transition state of the gas-phase reaction Ru(C2H5)Cp(CO)2 + Si(OH)4 → Ru(OSi(OH)3)(C2H5)(CO)2 + CpH, singlet path; second reactant: a molecular model of a silanol, in a model with no Si-H; surface modeled: silica / ωB97X-D3(BJ) (remark: another of the model's groups binds in the highest saddle, which may lie too low) / magnitude of ν_imag 1382 cm-1 / Ru···O separation in the additional bonding contact between the reactants 2.23 Å / Mayer bond order of the extra ruthenium–oxygen bond connecting the two reactant fragments 0.28 / sum of Hirshfeld charges on the atoms of the first reactant 0.05 e
transition state for gas-phase addition of HCHO to WO2Cl2 to form W(HCOO)(OH)Cl2, step 2 of 2 along the singlet reaction coordinate / ωB97X-D3(BJ) / magnitude of ν_imag 1735 cm-1 / W···C separation in the additional bonding contact between the reactants 2.39 Å / Mayer bond order of the extra tungsten–carbon bond connecting the two reactant fragments 0.24 / W···O separation in the additional bonding contact between the reactants 1.98 Å / Mayer bond order of the extra tungsten–oxygen bond connecting the two reactant fragments 0.92 / sum of Hirshfeld charges on the atoms of the first reactant -0.02 e
transition state of the gas-phase reaction Hf(N(CH3)2)3Cp + HOSiH2OSiH2OH → Hf(OSiH2OSiH2OH)(N(CH3)2)2Cp + HN(CH3)2, singlet path; second reactant: a molecular model of a pair of neighbouring silanols; surface modeled: silica / ωB97X-D3(BJ) / magnitude of ν_imag 48 cm-1 / sum of Hirshfeld charges on the atoms of the first reactant 0.22 e
the transition state of the gas-phase oxidative addition Ru(tmm)(CO)2 + CH3CH2I → Ru(C2H5)(tmm)I(CO)2, singlet path; tmm: trimethylenemethane / ωB97X-D3(BJ) / magnitude of ν_imag 410 cm-1 / sum of Hirshfeld charges on the atoms of the first reactant -0.03 e
transition state of the gas-phase oxidative addition Rh(Me-amd)(CO)2 + NH3 → RhH(Me-amd)(NH2)(CO)2, singlet path; Me-amd: N,N'-dimethylacetamidinate / ωB97X-D3(BJ) / magnitude of ν_imag 1208 cm-1 / sum of Hirshfeld charges on the atoms of the first reactant 0.13 e
the transition state of the gas-phase oxidative addition Ir(CH2CHCH2)(CO)3 + NH3 → IrH(CH2CHCH2)(NH2)(CO)3, singlet path / ωB97X-D3(BJ) / magnitude of ν_imag 1277 cm-1 / sum of Hirshfeld charges on the atoms of the first reactant 0.07 e
the transition state of the gas-phase oxidative addition Rh(hfac)(CO)2 + SiH4 → RhH(SiH3)(hfac)(CO)2, singlet path; hfac: hexafluoroacetylacetonate / ωB97X-D3(BJ) / magnitude of ν_imag 111 cm-1 / sum of Hirshfeld charges on the atoms of the first reactant 0.00 e
gas-phase ligand-exchange TS for SiH2Cl2 + AlCl3 → SiHCl3 + AlHCl2, on the singlet potential energy surface / ωB97X-D3(BJ) / magnitude of ν_imag 148 cm-1 / Si···Al separation in the additional bonding contact between the reactants 2.96 Å / Mayer bond order of the extra silicon–aluminum bond connecting the two reactant fragments 0.15 / sum of Hirshfeld charges on the atoms of the first reactant 0.00 e